DFT results

Sr₄V₄O₁₁ in C2 by r2SCAN+U+rVV10 => formation energy from the elements -2.92 eV atom⁻¹
Mn6AlGe in C2/m by r²SCAN => calculated energy band gap 0.00 eV